Q: What does PBE give for the (010) facet of GeSi<sub>2</sub>N<sub>4</sub> [P2<sub>1</sub>/m, #11] (7.4-Å-thick slab)?
A: The EA is 4.79 eV.

When bulk Ag2CO3 (monoclinic, P21/m) is measured, the band gap is 2.5 eV.
Q: What does PBE give for the (001) facet of silver carbonate [P2<sub>1</sub>/m, #11] (5.0-Å-thick slab)?
A: The computed band gap E<sub>g</sub> is 1.50 eV.

Q: What does LDA give for MoGeSi [I4mm, #107]?
A: The V/N is 13.8 A^3/atom.

Q: What does PBE give for Sr4Bi3 [I-43d] (remark: doubtful)?
A: The average DOS within approximately ±0.4 eV of the Fermi level is 0.519 states/eV per atom.